Calculated properties

wurtzite-stannite Li2CdGeS4; derived from HSE06, and from the study of self-trapping (r2SCAN, with the carrier's self-interaction removed), with any spin-orbit correction; computed band gap, with any spin-orbit shift, less the depth of the self-trapped hole's level: 2.64 eV
tetragonal ordered Cd0.2Zn0.8O in I-4m2; r²SCAN; energy of formation: -1.52 eV per atom